First-principles data

1. SrF2 (space group Fm-3m), cleavage on the (111) plane, fluorite-type structure, cut between atomic planes 1.67 Å apart, with F outermost on both sides: r²SCAN rigid separation energy (at a rigid opening of 0.15 Å) 0.047 J/m², rigid separation energy (at a rigid opening of 0.3 Å) 0.148 J/m², rigid separation energy (at a rigid opening of 0.41 Å) 0.232 J/m², rigid separation energy (at a rigid opening of 0.45 Å) 0.263 J/m², rigid separation energy (at a rigid opening of 0.6 Å) 0.374 J/m², rigid separation energy (at a rigid opening of 0.8 Å) 0.503 J/m²
2. Si_Al point defect close to the interface of amorphous Al₂O₃ on amorphous SiO₂, 1.0 Å into the amorphous Al2O3 from interface 2, at a site bonded to 4 O, Fermi level at the VBM of amorphous Al2O3, against Si and fcc Al: HSE (remark: one site in one model; a hybrid's energy for a metal is a doubtful reference; not checked against measurements) formation energy (charge +1) -2.14 eV, formation energy (charge 0) 3.70 eV, formation energy (charge -1) 8.81 eV
3. B4 zinc oxide, Liᵢ–Cu_Zn center, charge +1, C1 symmetry, local vibrational mode: the 2nd highest of 2, mostly of atoms other than the defect's Li, in a phonon gap: RPBE at r2SCAN's lattice (remark: its lab check passed, but had no case like this) harmonic wavenumber 306 cm-1
4. otherwise clean germanium (001)-(2×1) surface, reaction CH3* + H* → CH4(g) (recombinative desorption) at neighbouring atoms of two dimers in one row (Ge-CH3 and Ge-H), A = 2.56 nm² per surface cell: rev-vdW-DF2//r2SCAN+rVV10 (remark: not checked against measurements) reaction energy (to the separated products) 0.33 eV, reaction energy (to the adsorbed products, before desorption) 0.31 eV, desorption energy of the gaseous product 0.02 eV
5. 4H-SiC (space group P63mc), Mo on Si's site, 4H polytype, charge 0, spin 1, on the quasi-cubic site of Si, about C3v symmetry, nucleus: Si with 4 C at 1.87 to 1.90 Å, 3.04 Å from the atom with the most spin, mean of 3 alike: DD-PBE0 on HSE06 geometries net spin on the atom (in its Voronoi cell) 0.018 electrons
6. cubic SrTiO3 (Pm-3m) with Nb on 12.5% of the Ti sites (2.1×10²¹ cm⁻³), periodic array of neutral dopants, at the undoped r2SCAN lattice, no spin-orbit coupling: LAK on r2SCAN geometries (remark: not checked against measurements; forms that distort the whole host were lower) number of free electrons per dopant 1
7. β-Si₃N₄ (0001) with surface densities of 6.0 nm⁻² for NH₂ and 6.0 nm⁻² for NH, N atom (in a molecule with no bond to the surface; bonded to 2 C and Hf; one of 4 alike) of intact adsorbed Hf(NEt2)4, adsorption density 0.67 nm⁻²: PBEsol ΔSCF on r2SCAN+rVV10 geometries (remark: not checked against measurements) core-level N 1s binding-energy shift (relative to N bonded to 2 C and Hf in gaseous Hf(NEt2)4) -0.71 eV
8. Te-site-doped ZnTe (F-43m) with 2.8×10²⁰ N atoms per cm³ (1.56% of that sublattice), neutral dopants in a periodic supercell, lattice constants fixed at the undoped r2SCAN+rVV10 values, without SOC: TASK on r2SCAN geometries (remark: not checked against measurements) number of free holes per dopant 1
9. wurtzite aluminum nitride, W_Al defect, q = +2, S = 1/2, no electron-phonon scattering, defect density 1e20 cm⁻³, orientational average: HSE06 (partly with r2SCAN force constants) + T-matrix and Boltzmann transport (remark: the same calculation in r2SCAN missed its lab check on dopants that give free carriers; the defect's scattering is probably a little low; leaves out scattering by the defect's spin or reorientation; from a small supercell, whose images affect the defect strongly; the force constants are rough) lattice thermal conductivity at 300 K (free paths limited by boundaries to 20 nm) 26.1 W/(m K), lattice thermal conductivity at 300 K (free paths limited by boundaries to 100 nm) 48.0 W/(m K), lattice thermal conductivity at 300 K (free paths limited by boundaries to 1000 nm) 65.1 W/(m K)
10. amorphous In-Ga-Zn-O (In:Ga:Zn = 2:1:3), O atom (bonded to 3 In and 1 Ga; to 2 In and 1 Ga without the defect; 2.34 Å from the defect) at an O vacancy with two H 3.6 and 3.9 Å away (charge +2; as one H on metal and a hydroxyl; the missing O was bonded to 1 In and 3 Zn; the metals nearest to the vacant site are Zn at 1.7 Å, Zn at 2.2 Å, Zn at 2.2 Å, In at 2.5 Å and Zn at 3.0 Å): r²SCAN (remark: not checked against measurements; a learned potential made the glass; without the cell's charged background, about 0.2 eV higher per unit of positive charge; with the core hole its sign may differ) initial-state O 1s binding-energy shift (relative to its element's mean in the defect-free film) -0.27 eV, initial-state O 1s binding-energy shift (relative to the same atom without the defect) 0.19 eV
11. bare tungsten (110) substrate, band of the symmetric C-H stretch of CH3 bonded to Si (one mode per cell) at the reacting site after the step SiMe3(NMe2) → SiMe3* + NMe2*, in-plane cell area of 1.1 nm²: rev-vdW-DF2 (remark: not checked against measurements; the product may have lower forms) infrared intensity (per cell, field normal to the surface) 12 km/mol
12. C (carbon) (space group Fd3̄m, #227), Cᵢ–Si_C center, ground-state structure at each charge state q: r²SCAN lowest principal value of the elastic dipole (positive if it expands the crystal) (charge -2, Fermi level at the valence band top) 28.2 eV, middle principal value of the elastic dipole (positive if it expands the crystal) (charge -2, Fermi level at the valence band top) 39.3 eV, highest principal value of the elastic dipole (positive if it expands the crystal) (charge -2, Fermi level at the valence band top) 98.1 eV
13. wurtzite GaN with Fe on 16.7% of the cation sites, stress-free, one quasi-random Ga40Fe8N48 cell, single domain: r²SCAN (remark: not checked against measurements; an electronic state is unsure) elastic constant C11 338 GPa, elastic constant C12 135 GPa, elastic constant C13 106 GPa, elastic constant C33 368 GPa, elastic constant C44 88 GPa
14. TiO₂:Zn,Sb (α-PbO₂ type, 4 Zn_Ti + 8 Sb_Ti per 12 f.u.), most stable of the configurations tested, unstressed P1̄ structure: r2SCAN+rVV10 (remark: not checked against measurements; the α-PbO2-type cell's phonons weren't tested) shortest lattice constant 4.648 Å, middle lattice constant 5.115 Å, longest lattice constant 5.663 Å, volume per formula unit 33.64 Å³, largest displacement from an ideal site 0.21 Å
15. GaAs (F-43m) at 6.25% Hf occupancy of the Ga site (1.4×10²¹ Hf atoms per cm³), periodically doped with neutral impurities, r2SCAN cell parameters from before doping, excluding SOC: r²SCAN (remark: not checked against measurements) mean energy of the second-lowest minority-spin Hf d level in the conduction band (above the valence band edge) 4.15 eV, bottom of the second-lowest minority-spin Hf d level in the conduction band (above the valence band edge) 3.51 eV, top of the second-lowest minority-spin Hf d level in the conduction band (above the valence band edge) 4.55 eV, filling of the second-lowest minority-spin Hf d level in the conduction band 0.0 %, share on Hf of the second-lowest minority-spin Hf d level in the conduction band 33 %
16. o-hafnia (space group Pca2₁, #29), Y_Hf–Ta_Hf center, ground-state structure at each charge state q: HSE (remark: not checked against measurements) change in formation energy at a hydrostatic volume change of -1.5% (charge 0) 72 meV, change in formation energy at a hydrostatic volume change of +1.5% (charge 0) -77 meV, change in formation energy at -2% biaxial strain in the (001) plane (charge 0) 120 meV, change in formation energy at +2% biaxial strain in the (001) plane (charge 0) -158 meV, change in formation energy at -1% strain under uniaxial stress along [100] (charge 0) 22 meV, change in formation energy at +1% strain under uniaxial stress along [100] (charge 0) -26 meV
17. anatase-phase TiO₂ with 2 Ga substituted for Ti and 1 O atom removed in a cell of 24 formula units, lowest-energy config. found, stress = 0, SG Pm, ideal anatase axes a ≤ b: PBEsol on r2SCAN+rVV10 geometries (remark: this method missed its lab check) optical permittivity along a 6.48, optical permittivity along b 6.26, optical permittivity along c 5.99
18. gaseous Ti(MeCp)H3, name: trihydrido(methylcyclopentadienyl)titanium: ωB97X-D3(BJ) Hirshfeld charge on the Ti atom 0.36 e, Hirshfeld charge on the methylcyclopentadienyl ligand 0.12 e, Hirshfeld charge on each lone H on the central Ti -0.16 e
19. gas-phase abstraction MoH2(EtCp)2 + NH2 → MoH(EtCp)2 + NH3: ωB97X-D3(BJ) activation entropy at 298 K and 1 bar (from separated reactants, doublet path) -137.2 J/(mol K), zero-point contribution to the activation enthalpy (from separated reactants, doublet path) 5.6 kJ/mol
20. zinc-blende gallium antimonide, Ir_Ga defect: r2SCAN+rVV10 (remark: the spin is unsure) unpaired electrons (charge +1) 1, unpaired electrons (charge 0) 0.0, unpaired electrons (charge -1) 1, local moment on the Ir atom (charge +1, in its PAW sphere) 0.34 μB, local moment on the Ir atom (charge -1, in its PAW sphere) 0.38 μB
21. O vacancy with added OH near the interface of nitrided SiO2 on the polar faces of 4H-SiC, 0.9 Å past interface 1 into nitrided amorphous SiO₂ on the 4H-SiC(0001) Si face: HISS (remark: one site in one model; shallow levels aren't counted; a lower structure may be missing) stable charge with the Fermi level at the VBM of 4H-SiC 1 e, stable charge with the Fermi level at the CBM of 4H-SiC -1 e
22. TaSi₂ (tantalum disilicide) (space group P6₂22, #180), Pᵢ migration, pathway passes through substitutional P on the Si site, with the Si atom kicked out: r²SCAN (remark: not checked against measurements) migration barrier for diffusion in three dimensions (without zero-point energy) 0.95 eV, migration barrier for diffusion in three dimensions (with zero-point energy) 0.93 eV
23. amorphous ternary oxide containing indium and gallium in a mole ratio of 3 to 1, O atom (bonded to 2 In and 1 Ga; 3.75 Å from the defect) at interstitial H (charge -1; as a hydroxyl; nearest metals In at 2.4 Å, Ga at 2.6 Å, In at 2.6 Å, In at 2.7 Å and In at 2.8 Å): LAK on r2SCAN geometries (remark: such values missed their lab check; a learned potential made the glass; it may ionize in a larger cell; metals trap two of the electrons, and in HSE06 such forms are almost never as stable as charge +1) quadrupole coupling C_Q of ¹⁷O 5.75 MHz
24. clean Si(001)-2×1 at an in-plane strain of +1.5%, neutral N atom on Si's site, A = 2.44 nm² per surface cell: HSE06-D3(BJ)//r2SCAN+rVV10 (remark: r2SCAN+rVV10 missed its lab check; includes a rearrangement of the surface; its electronic state is in doubt) segregation energy from the ninth atomic layer to the top atomic layer (negative if favourable) -2.34 eV, segregation energy from the ninth atomic layer to the third atomic layer (between the dimer rows) (negative if favourable) 0.26 eV, segregation energy from the ninth atomic layer to the third atomic layer (under a dimer row) (negative if favourable) -1.31 eV, segregation energy from the ninth atomic layer to the fourth atomic layer (between the dimer rows) (negative if favourable) 0.18 eV, segregation energy from the ninth atomic layer to the fourth atomic layer (under a dimer row) (negative if favourable) -1.50 eV, segregation energy from the ninth atomic layer to the sixth atomic layer (negative if favourable) 0.21 eV
25. cleavage of the Si–Cl bond in the Si(SiH₃)₃–Cl cluster model of halogen-etched silicon by OH⁻ in aqueous solution, 6 additional explicit water molecules, 1 M etchant, associative pathway, not the lowest path found: ωB97M-V/C-PCM//B3LYP-D4 (remark: this method missed its lab check; rough, as a constrained structure stands in for a saddle) Gibbs energy barrier at 25 °C (largest rise from the reactants or any minimum reached first) 33.4 kJ/mol
26. sinoite (disilicon dinitride oxide), Cr_Si defect, charge 0, spin 1, about C1 symmetry, nucleus: N with 2 Si at 1.71 to 1.72 Å and 1 Cr at 1.82 Å, 1.82 Å from the atom with the most spin: PBEsol on HSE06 geometries isotropic ¹⁴N hyperfine coupling a -4.75 MHz, axial ¹⁴N hyperfine coupling b (A∥ = a + 2b) -0.50 MHz, quadrupole coupling eQVzz/h of ¹⁴N -1.19 MHz, net spin on the atom (in its Voronoi cell) 0.017 electrons
27. amorphous ternary oxide containing indium and zinc in a mole ratio of 1 to 2, O atom (bonded to 2 In and 2 Zn; 2.89 Å from the defect) at an O vacancy (charge +2; the missing O was bonded to 4 Zn; nearest metals Zn at 2.0 Å, Zn at 2.1 Å, Zn at 2.3 Å, Zn at 2.5 Å and Zn at 3.5 Å): r²SCAN (remark: not checked against measurements; a learned potential made the glass; includes a lasting rearrangement of the glass; without the cell's charged background, about 0.2 eV higher per unit of positive charge; with the core hole its sign may differ) initial-state O 1s binding-energy shift (relative to its element's mean in the defect-free film) -0.06 eV, initial-state O 1s binding-energy shift (relative to the same atom without the defect) -0.10 eV
28. amorphous ternary oxide containing indium and zinc in a mole ratio of 1 to 1, O atom (bonded to 2 In and 2 Zn; 3.41 Å from the defect) at an O vacancy with one H 2.2 Å away (charge -1; as H on metal; the missing O was bonded to 2 In and 1 Zn; the metals nearest to the vacant site are Zn at 1.7 Å, In at 1.7 Å, In at 1.9 Å, Zn at 3.1 Å and Zn at 3.5 Å): HSE06 on r2SCAN geometries (remark: such values missed their lab check; a learned potential made the glass; it may ionize in a larger cell; metals trap two of the electrons, and in HSE06 such forms are almost never as stable as charge +1) quadrupole coupling C_Q of ¹⁷O 1.39 MHz
29. amorphous ternary oxide containing indium and gallium in a mole ratio of 1 to 2, Ga atom (bonded to 4 O; to 6 O without the defect; 2.44 Å from the defect) at an O vacancy holding one H (charge -1; as H on metal; the missing O was bonded to 3 Ga; nearest metals Ga at 1.9 Å, Ga at 2.1 Å, Ga at 2.4 Å, Ga at 2.7 Å and Ga at 3.4 Å): LAK on r2SCAN geometries (remark: such values missed their lab check; a learned potential made the glass; it may ionize in a larger cell; metals trap two of the electrons, and in HSE06 such forms are almost never as stable as charge +1) quadrupole coupling C_Q of ⁷¹Ga 24.0 MHz
30. amorphous ternary oxide containing indium and gallium in a mole ratio of 2 to 1, In atom (bonded to 6 O; 2.51 Å from the defect) at interstitial H (charge -1; as a hydroxyl; nearest metals Ga at 2.3 Å, In at 2.4 Å, In at 2.5 Å, In at 2.7 Å and In at 2.8 Å): r²SCAN (remark: not checked against measurements; a learned potential made the glass; it may ionize in a larger cell; metals trap two of the electrons, and in HSE06 such forms are almost never as stable as charge +1; without the cell's charged background, about 0.2 eV higher per unit of positive charge; with the core hole its sign may differ) initial-state In 1s binding-energy shift (relative to its element's mean in the defect-free film) 0.54 eV, initial-state In 1s binding-energy shift (relative to the same atom without the defect) 0.26 eV
31. initially bare ZrN(100), after adsorbing 1.2 Cl per nm², reaction 1/2 Cl2(g) → Cl(surface), 0.84 nm² cell: RPBE//r2SCAN+rVV10 (remark: not checked against measurements) mean reaction energy (from zero up to this coverage) -2.94 eV
32. Hf_Si point defect near the HfO₂/Si(001) interface, 0.4 Å into amorphous HfO₂ from interface 2 = lower (001) Si face against HfO₂, 2 O + 2 Si coordinated site: HSE (remark: one site in one model) net spin moment (charge state +1) 1 μB, length of the Hf atom's shortest bond, to O (charge state +1) 1.836 Å, intrinsic atomic orbital (IAO) charge of the Hf atom (charge state +1) 1.40 e, largest Hirshfeld spin of one atom, on Si (charge state +1) 0.41 μB